Calculated properties

With harmonic transition-state theory on optB88-vdW//rev-vdW-DF2, we obtain for the reaction Ru(Me-amd)2(CO)2* + O* → Ru(CH3NC(CH3)NCH2)(Me-amd)(CO)2* + OH* on Ru(0001) (Me-amd: N,N'-dimethylacetamidinate) (remark: the same calculation in rev-vdW-DF2 missed its lab check on barriers) a log10 of the forward rate constant in s⁻¹ (200 °C, per site at unit coverages) of -3.3, a log10 of the forward rate constant in s⁻¹ (300 °C, per site at unit coverages) of -0.4, a log10 of the forward rate constant in s⁻¹ (400 °C, per site at unit coverages) of 1.7 and a log10 of the backward rate constant in s⁻¹ (300 °C, per site at unit coverages) of -6.5. Calculations on the reaction IrO(Cp)* → Ir(Cp)* + O* on Ir(111) with harmonic transition-state theory on r²SCAN+rVV10//rev-vdW-DF2 (remark: the same calculation in rev-vdW-DF2 missed its lab check on barriers; the barrier may be far too high, as the path may not begin at the reactant's lowest pose) yield a log10 of the forward rate constant in s⁻¹ (200 °C) of 7.3, a log10 of the forward rate constant in s⁻¹ (300 °C) of 8.5, a log10 of the forward rate constant in s⁻¹ (400 °C) of 9.4 and a log10 of the backward rate constant in s⁻¹ (300 °C, per site at unit coverages) of 5.3. With harmonic transition-state theory on r²SCAN+rVV10//rev-vdW-DF2, we obtain for the reaction CH3N* → CH3* + N* on Mo(110) (remark: the same calculation in rev-vdW-DF2 missed its lab check on barriers) a log10 of the forward rate constant in s⁻¹ (200 °C) of -3.4, a log10 of the forward rate constant in s⁻¹ (300 °C) of -0.5, a log10 of the forward rate constant in s⁻¹ (400 °C) of 1.6 and a log10 of the backward rate constant in s⁻¹ (300 °C, per site at unit coverages) of -6.6. Calculations on cyclo[C(CHCH)CHCHCHCH]* + O* → cyclo[C(CHC)CHCHCHCH]* + OH* on Rh(111) with harmonic transition-state theory on optB88-vdW//rev-vdW-DF2 (remark: the same calculation in rev-vdW-DF2 missed its lab check on barriers) yield a log10 of the forward rate constant in s⁻¹ (200 °C, per site at unit coverages) of 0.1, a log10 of the forward rate constant in s⁻¹ (300 °C, per site at unit coverages) of 2.5, a log10 of the forward rate constant in s⁻¹ (400 °C, per site at unit coverages) of 4.1 and a log10 of the backward rate constant in s⁻¹ (300 °C, per site at unit coverages) of 4.6. With harmonic transition-state theory on r²SCAN+rVV10//rev-vdW-DF2, we obtain for the reaction SiH2CH3* → SiHCH3* + H* on Si-terminated IrSi(011) (axes b < a < c) (remark: the same calculation in rev-vdW-DF2 missed its lab check on barriers; no saddle was found on the path) a log10 of the forward rate constant in s⁻¹ (200 °C) of 10.1, a log10 of the forward rate constant in s⁻¹ (300 °C) of 10.7, a log10 of the forward rate constant in s⁻¹ (400 °C) of 11.2 and a log10 of the backward rate constant in s⁻¹ (300 °C, per site at unit coverages) of 7.4. Calculations on the surface reaction Ti(NH)I_ads → Ti(NH)_ads + I_ads on TiN(100), N/Ti termination with harmonic transition-state theory on rev-vdW-DF2 (remark: this method missed its lab check on barriers) yield a log10 of the forward rate constant in s⁻¹ (200 °C) of -0.7, a log10 of the forward rate constant in s⁻¹ (300 °C) of 1.6, a log10 of the forward rate constant in s⁻¹ (400 °C) of 3.2 and a log10 of the backward rate constant in s⁻¹ (300 °C, per site at unit coverages) of 12.3. Calculations on the dissociation of adsorbed SiH3N(CH3)2 into adsorbed SiH2N(CH3)2 and H on W(110) with harmonic transition-state theory on RPBE//rev-vdW-DF2 (remark: it probably has a faster way to split) yield a log10 of the forward rate constant in s⁻¹ (200 °C) of 12.5, a log10 of the forward rate constant in s⁻¹ (300 °C) of 12.6, a log10 of the forward rate constant in s⁻¹ (400 °C) of 12.7, a log10 of the backward rate constant in s⁻¹ (300 °C, per site at unit coverages) of 9.8 and a log10 of the reaction probability per collision from the gas (300 °C) of 0.0. Calculations on formation of cyclo[CH(SiCl2)CHCHCHCH]* and Cl* from cyclo[CH(SiCl3)CHCHCHCH]* on the CoSi2(110) facet with Co/Si termination with harmonic transition-state theory on optB88-vdW//rev-vdW-DF2 (remark: the same calculation in rev-vdW-DF2 missed its lab check on barriers) yield a log10 of the forward rate constant in s⁻¹ (200 °C) of 2.5, a log10 of the forward rate constant in s⁻¹ (300 °C) of 4.1, a log10 of the forward rate constant in s⁻¹ (400 °C) of 5.3, a log10 of the backward rate constant in s⁻¹ (300 °C, per site at unit coverages) of -1.9 and a log10 of the reaction probability per collision from the gas (300 °C) of -2.2. Calculations on the reaction Al(acac)Cl* → Al(acac)* + Cl* on Al/Ni-terminated NiAl(110) (acac: acetylacetonate) with harmonic transition-state theory on rev-vdW-DF2 (remark: this method missed its lab check on barriers) yield a log10 of the forward rate constant in s⁻¹ (200 °C) of 6.4, a log10 of the forward rate constant in s⁻¹ (300 °C) of 7.6, a log10 of the forward rate constant in s⁻¹ (400 °C) of 8.5 and a log10 of the backward rate constant in s⁻¹ (300 °C, per site at unit coverages) of 13.1. Calculations on decomposition of adsorbed SiCl3CH3 to adsorbed CH3 and adsorbed SiCl3 on the Cu(111) surface with harmonic transition-state theory on RPBE//rev-vdW-DF2 (remark: a lower path, on which other bonds change too, may exist; only an estimate, as no saddle converged; further bonds break past the saddle; the reactant is unbound in this method, so this means little) yield a log10 of the forward rate constant in s⁻¹ (200 °C) of -11.1, a log10 of the forward rate constant in s⁻¹ (300 °C) of -6.8 and a log10 of the forward rate constant in s⁻¹ (400 °C) of -3.7. Calculations on SiCl2N(CH3)2* → SiClN(CH3)2* + Cl* on the Si-terminated tetragonal MoSi2(112) surface with harmonic transition-state theory on RPBE//rev-vdW-DF2 yield a log10 of the forward rate constant in s⁻¹ (200 °C) of 11.0, a log10 of the forward rate constant in s⁻¹ (300 °C) of 11.3, a log10 of the forward rate constant in s⁻¹ (400 °C) of 11.5 and a log10 of the backward rate constant in s⁻¹ (300 °C, per site at unit coverages) of 8.1. Calculations on the reaction Al(N(CH3)2)(EtCp)* → Al(EtCp)* + N(CH3)2* on Al-terminated RuAl(100) with harmonic transition-state theory on rev-vdW-DF2 (remark: this method missed its lab check on barriers) yield a log10 of the forward rate constant in s⁻¹ (200 °C) of 3.8, a log10 of the forward rate constant in s⁻¹ (300 °C) of 5.6, a log10 of the forward rate constant in s⁻¹ (400 °C) of 6.8 and a log10 of the backward rate constant in s⁻¹ (300 °C, per site at unit coverages) of 13.1.